Simulation summary

## InSn₂ in #139
r2SCAN meta-GGA results
5s-projected electron count per In site in the occupied bands: 1.4
indium 5s band centre (filled states only, Fermi level at zero): -4.40 eV
5p-projected electron count per In site in the occupied bands: 1.7
indium 5p band centre (filled states only, Fermi level at zero): -4.07 eV
5s-projected electron count per Sn site in the occupied bands: 1.7
tin 5s band centre (filled states only, Fermi level at zero): -6.47 eV

## CoPd₃As₂ in #72
r2SCAN meta-GGA results
4p-projected electron count per As site in the occupied bands: 3.5
arsenic 4p band centre (filled states only, Fermi level at zero): -5.20 eV

## CsHgInF6 in Imma
r2SCAN meta-GGA results
5p-projected electron count per Cs site in the occupied bands: 6.0
normalized first moment of the occupied Cs 5p projected density of states about the VBM: -5.84 eV
5d-projected electron count per Hg site in the occupied bands: 9.9
normalized first moment of the occupied Hg 5d projected density of states about the VBM: -3.90 eV
5s-projected electron count per In site in the occupied bands: 0.4
normalized first moment of the occupied In 5s projected density of states about the VBM: -5.37 eV

## Rh₂HfAl in #123
r2SCAN meta-GGA results
4d-projected electron count per Rh site in the occupied bands: 8.4
rhodium 4d band centre (filled states only, Fermi level at zero): -3.49 eV
5d-projected electron count per Hf site in the occupied bands: 2.8
hafnium 5d band centre (filled states only, Fermi level at zero): -3.75 eV
3p-projected electron count per Al site in the occupied bands: 2.2
aluminum 3p band centre (filled states only, Fermi level at zero): -4.24 eV

## ScNi₂Sn in #194
r2SCAN meta-GGA results
5p-projected electron count per Sn site in the occupied bands: 3.3
tin 5p band centre (filled states only, Fermi level at zero): -3.62 eV

## PtSnSe in P213
r2SCAN meta-GGA results
5d-projected electron count per Pt site in the occupied bands: 8.8
normalized first moment of the occupied Pt 5d projected density of states about the VBM: -3.38 eV
5s-projected electron count per Sn site in the occupied bands: 1.5
normalized first moment of the occupied Sn 5s projected density of states about the VBM: -7.11 eV
5p-projected electron count per Sn site in the occupied bands: 2.3
normalized first moment of the occupied Sn 5p projected density of states about the VBM: -3.25 eV

## FePdAgAu in #99
r2SCAN meta-GGA results
5d-projected electron count per Au site in the occupied bands: 9.7
gold 5d band centre (filled states only, Fermi level at zero): -4.92 eV

## Fe₃Zn₄ in #139
r2SCAN meta-GGA results
3d-projected electron count per Fe site in the occupied bands: 6.8
iron 3d band centre (filled states only, Fermi level at zero): -2.76 eV
3d-projected electron count per Zn site in the occupied bands: 10
zinc 3d band centre (filled states only, Fermi level at zero): -7.87 eV

## Rb₄P₂Se₉ in #15
r2SCAN+rVV10 results
4p-projected electron count per Rb site in the occupied bands: 6.0
normalized first moment of the occupied Rb 4p projected density of states about the VBM: -10.36 eV
3p-projected electron count per P site in the occupied bands: 3.0
4p-projected electron count per Se site in the occupied bands: 4.5
normalized first moment of the occupied Se 4p projected density of states about the VBM: -1.94 eV

## Cr₂MnZn in #99
r2SCAN meta-GGA results
3d-projected electron count per Cr site in the occupied bands: 5.1
chromium 3d band centre (filled states only, Fermi level at zero): -2.50 eV
3d-projected electron count per Mn site in the occupied bands: 5.6
manganese 3d band centre (filled states only, Fermi level at zero): -3.58 eV
3d-projected electron count per Zn site in the occupied bands: 9.9
zinc 3d band centre (filled states only, Fermi level at zero): -7.82 eV

## Sc3GaO in Cmcm
r2SCAN meta-GGA results
2p-projected electron count per O site in the occupied bands: 5.0
oxygen 2p band centre (filled states only, Fermi level at zero): -6.46 eV

## SrTiTaIr₂ in #119
r2SCAN meta-GGA results
3d-projected electron count per Ti site in the occupied bands: 2.9
titanium 3d band centre (filled states only, Fermi level at zero): -2.21 eV
5d-projected electron count per Ta site in the occupied bands: 4.0
tantalum 5d band centre (filled states only, Fermi level at zero): -2.65 eV
5d-projected electron count per Ir site in the occupied bands: 8.0
iridium 5d band centre (filled states only, Fermi level at zero): -3.32 eV

## ScHfGe in #129
r2SCAN meta-GGA results
4p-projected electron count per Ge site in the occupied bands: 3.4
germanium 4p band centre (filled states only, Fermi level at zero): -2.56 eV

## Cs₃LaY₂Se₆ in #12
r2SCAN+rVV10 results
4p-projected electron count per Se site in the occupied bands: 4.9
normalized first moment of the occupied Se 4p projected density of states about the VBM: -1.29 eV

## Au₂Sn in #139
r2SCAN meta-GGA results
5d-projected electron count per Au site in the occupied bands: 9.7
gold 5d band centre (filled states only, Fermi level at zero): -4.70 eV
5s-projected electron count per Sn site in the occupied bands: 1.7
tin 5s band centre (filled states only, Fermi level at zero): -7.22 eV
5p-projected electron count per Sn site in the occupied bands: 2.7
tin 5p band centre (filled states only, Fermi level at zero): -4.09 eV

## Sr3Mg6In5 in Immm
r2SCAN meta-GGA results
5s-projected electron count per In site in the occupied bands: 1.5
indium 5s band centre (filled states only, Fermi level at zero): -5.60 eV
5p-projected electron count per In site in the occupied bands: 3.4
indium 5p band centre (filled states only, Fermi level at zero): -1.80 eV

## HfZr₃Se₈ in #166
r2SCAN+rVV10 results
5d-projected electron count per Hf site in the occupied bands: 2.7
4d-projected electron count per Zr site in the occupied bands: 2.7
4p-projected electron count per Se site in the occupied bands: 4.5
normalized first moment of the occupied Se 4p projected density of states about the VBM: -2.48 eV

## GaMo4Te4S4 in F-43m
r2SCAN meta-GGA results
4s-projected electron count per Ga site in the occupied bands: 1.1
normalized first moment of the occupied Ga 4s projected density of states about the VBM: -7.67 eV
4p-projected electron count per Ga site in the occupied bands: 2.0
4d-projected electron count per Mo site in the occupied bands: 5.2
normalized first moment of the occupied Mo 4d projected density of states about the VBM: -2.55 eV
5s-projected electron count per Te site in the occupied bands: 1.7

## Mg₁₄SnSi in #187
r2SCAN meta-GGA results
5s-projected electron count per Sn site in the occupied bands: 1.9
tin 5s band centre (filled states only, Fermi level at zero): -7.54 eV
5p-projected electron count per Sn site in the occupied bands: 4.1
tin 5p band centre (filled states only, Fermi level at zero): -3.03 eV
3p-projected electron count per Si site in the occupied bands: 4.0
silicon 3p band centre (filled states only, Fermi level at zero): -2.73 eV

## Rb₃PaNp₂Se₆ in #12
r2SCAN+rVV10 results
5f-projected electron count per Np site in the occupied bands: 4.2
neptunium 5f band centre (filled states only, Fermi level at zero): -1.55 eV
4p-projected electron count per Se site in the occupied bands: 4.7
selenium 4p band centre (filled states only, Fermi level at zero): -3.86 eV

## C₂₄H₁₆HgMn₂N₄S₆Sb₂ in #2
r2SCAN+rVV10 results
5p-projected electron count per Sb site in the occupied bands: 2.1
normalized first moment of the occupied Sb 5p projected density of states about the VBM: -3.33 eV
3p-projected electron count per S site in the occupied bands: 4.8
normalized first moment of the occupied S 3p projected density of states about the VBM: -2.58 eV

## CoRh₂Ir in #47
r2SCAN meta-GGA results
3d-projected electron count per Co site in the occupied bands: 7.6
cobalt 3d band centre (filled states only, Fermi level at zero): -2.71 eV
4d-projected electron count per Rh site in the occupied bands: 8.2
rhodium 4d band centre (filled states only, Fermi level at zero): -3.23 eV
5d-projected electron count per Ir site in the occupied bands: 7.8
iridium 5d band centre (filled states only, Fermi level at zero): -3.76 eV

## Sr2CuZn4Si3 in P-4m2
r2SCAN meta-GGA results
3d-projected electron count per Cu site in the occupied bands: 9.8
copper 3d band centre (filled states only, Fermi level at zero): -2.91 eV
3d-projected electron count per Zn site in the occupied bands: 10
zinc 3d band centre (filled states only, Fermi level at zero): -7.65 eV
3p-projected electron count per Si site in the occupied bands: 4.0
silicon 3p band centre (filled states only, Fermi level at zero): -2.78 eV

## Ag4SnF10 in I4/m
r2SCAN meta-GGA results
2p-projected electron count per F site in the occupied bands: 5.6
fluorine 2p band centre (filled states only, Fermi level at zero): -4.05 eV

## Ti₄MnCo in #123
r2SCAN meta-GGA results
3d-projected electron count per Ti site in the occupied bands: 3.0
titanium 3d band centre (filled states only, Fermi level at zero): -1.40 eV
3d-projected electron count per Mn site in the occupied bands: 5.6
manganese 3d band centre (filled states only, Fermi level at zero): -2.63 eV
3d-projected electron count per Co site in the occupied bands: 7.8
cobalt 3d band centre (filled states only, Fermi level at zero): -2.40 eV

## LaMg₂Cu₂Ge₂ in #166
r2SCAN meta-GGA results
5d-projected electron count per La site in the occupied bands: 2.3
lanthanum 5d band centre (filled states only, Fermi level at zero): -2.46 eV
4f-projected electron count per La site in the occupied bands: 0.2
lanthanum 4f band centre (filled states only, Fermi level at zero): -1.92 eV
3d-projected electron count per Cu site in the occupied bands: 9.8
copper 3d band centre (filled states only, Fermi level at zero): -3.50 eV

## ScNb6Sn6 in P6/mmm
r2SCAN meta-GGA results
5p-projected electron count per Sn site in the occupied bands: 2.7
tin 5p band centre (filled states only, Fermi level at zero): -2.83 eV

## NpSe in #225
r2SCAN+rVV10 results
6d-projected electron count per Np site in the occupied bands: 2.3
5f-projected electron count per Np site in the occupied bands: 4.3
neptunium 5f band centre (filled states only, Fermi level at zero): -1.31 eV
4p-projected electron count per Se site in the occupied bands: 4.3
selenium 4p band centre (filled states only, Fermi level at zero): -4.82 eV

## CsAgYCl₅ in #15
r2SCAN+rVV10 results
5p-projected electron count per Cs site in the occupied bands: 6.0
normalized first moment of the occupied Cs 5p projected density of states about the VBM: -6.62 eV
4d-projected electron count per Ag site in the occupied bands: 9.9
normalized first moment of the occupied Ag 4d projected density of states about the VBM: -1.49 eV
4d-projected electron count per Y site in the occupied bands: 1.6
3p-projected electron count per Cl site in the occupied bands: 5.5

## RbMg2In2Cl7 in C2/m
r2SCAN+rVV10 results
4p-projected electron count per Rb site in the occupied bands: 6.0
normalized first moment of the occupied Rb 4p projected density of states about the VBM: -9.56 eV
5s-projected electron count per In site in the occupied bands: 1.9
normalized first moment of the occupied In 5s projected density of states about the VBM: -1.79 eV
5p-projected electron count per In site in the occupied bands: 0.7
3p-projected electron count per Cl site in the occupied bands: 5.7

## Mg₂FeRuP₂ in #72
r2SCAN meta-GGA results
3d-projected electron count per Fe site in the occupied bands: 7.1
iron 3d band centre (filled states only, Fermi level at zero): -2.39 eV
4d-projected electron count per Ru site in the occupied bands: 7.6
ruthenium 4d band centre (filled states only, Fermi level at zero): -3.16 eV
3p-projected electron count per P site in the occupied bands: 4.1
phosphorus 3p band centre (filled states only, Fermi level at zero): -5.01 eV

## Sc₈PSe₄S₃ in #166
r2SCAN meta-GGA results
3d-projected electron count per Sc site in the occupied bands: 2.0
scandium 3d band centre (filled states only, Fermi level at zero): -3.36 eV
3p-projected electron count per P site in the occupied bands: 4.0
phosphorus 3p band centre (filled states only, Fermi level at zero): -3.86 eV
4p-projected electron count per Se site in the occupied bands: 4.8
selenium 4p band centre (filled states only, Fermi level at zero): -4.79 eV